compound  case  functional  remark  highest harmonic wavenumber of the defect with the host atoms frozen [1/cm]  Bader charge on that Cl atom [e]
chlorine-on-oxygen substitutional defect in InGaZnO4 (amorphous, low density, 5.53 g/cm³)  charge -1, as a chloride ion, with two electrons trapped near it, with Cl bonded to Zn at 2.35 Å, In at 2.57 Å, Zn at 2.76 Å, In at 2.93 Å  DFT-r2SCAN  a learned potential made the glass; in a larger cell the conduction band may take its electrons  256  -0.69